DFT results

[PBE] Mo4W in Fmmm, (010)-oriented surface, 4.4 Å film (remark: doubtful: it includes the strain energy of another functional's geometry): surface energy = 2.8 J/m2
[rVV10] PbSe5Sn4 in I4/mmm, (110)-oriented surface, 12.0 Å film (remark: doubtful: it includes the strain energy of another functional's geometry): surface energy = 0.3 J/m2
[LDA] cubic GaS8V4, (001)-oriented surface, 4.8 Å film (remark: doubtful: it includes the strain energy of another functional's geometry): surface energy = 0.7 J/m2
[PBEsol] FeNiB2 in P21/m, (010) surface, 4.5 Å film (remark: doubtful): surface energy = 3.3 J/m2
[optB88-vdW] Sc4AlInN6 in Pmmn, (010) surface, 14.2 Å film (remark: doubtful: it includes the strain energy of another functional's geometry): surface energy = 2.8 J/m2
[PBE] BNi2 in I4/mcm, (100)-oriented surface, 7.5 Å film: surface energy = 2.6 J/m2
[MACE-MPA-0 (machine-learned potential)] Cs2F6FeTl in Fm-3m, (110)-oriented surface, 9.9 Å film: surface energy = 0.3 J/m2
[PBEsol] GeMnPd in P-62m, (10-10)-oriented surface, 16.2 Å film: surface energy = 1.6 J/m2
[r2SCAN] Ag2In3 in P-3m1, (0001)-oriented surface, 17.5 Å film: surface energy = 0.4 J/m2
[PBE] NiSi4Ti in R-3m, (11-20)-oriented surface, 3.7 Å film: surface energy = 1.4 J/m2
[vdW-DF-C09] zinc-blende AsGa in F-43m, (110)-oriented surface, 8.0 Å film: surface energy = 0.8 J/m2; vs experimental value: surface energy 0.76 J/m² ((110) face, fracture surface energy)
[PBE] MnP-type NiSi, (100)-oriented surface, 5.2 Å film: surface energy = 2.1 J/m2
[revTPSS] Al2AsSb in R3m, (11-20)-oriented surface, 18.7 Å film (remark: doubtful: it includes the strain energy of another functional's geometry): surface energy = 0.6 J/m2
[PET-OMat-S (machine-learned potential)] AlGaIrRu in P4mm, (110)-oriented surface, 6.3 Å film: surface energy = 1.8 J/m2
[r2SCAN] PSnSr in P4/nmm, (100)-oriented surface, 10.8 Å film (remark: doubtful: it includes the strain energy of another functional's geometry): surface energy = 0.8 J/m2
[PET-OMAD-S (machine-learned potential)] C49 TiSi2 in Cmcm, (001) surface, 5.4 Å film: surface energy = 1.9 J/m2
[PBEsol] Hf2N2O in C2/c, (001) surface, 9.6 Å film: surface energy = 2.3 J/m2
[PET-MAD-S 1.6 (machine-learned potential)] Ge2Si4W3 in C2/m, (010)-oriented surface, 4.6 Å film: surface energy = 2.0 J/m2
[LDA+U] O6Sr2TiZr in I4/m, (100)-oriented surface, 8.3 Å film (remark: doubtful: it includes the strain energy of another functional's geometry): surface energy = 1.5 J/m2
[PET-MAD-S 1.6 (machine-learned potential)] PbSnSeTe in R3m, (11-20) surface, 4.5 Å film: surface energy = 0.2 J/m2
[EAM (force field)] Ni in Fm-3m, (110)-oriented surface, 14.7 Å film: surface energy = 1.7 J/m2; vs experimental value: Ni (Fm-3m): mean surface energy 2.28 J/m² (solid-vapor surface)
[PBE] marcasite LiO2 in Pnnm, (001) surface, 3.9 Å film: surface energy = 0.3 J/m2
[PBE] O4SiSn in Cmmm, (010)-oriented surface, 6.5 Å film: surface energy = 0.9 J/m2
[r2SCAN] chalcopyrite CuGaTe2 in I-42d, (110) surface, 8.6 Å film (remark: doubtful: it includes the strain energy of another functional's geometry): surface energy = 0.4 J/m2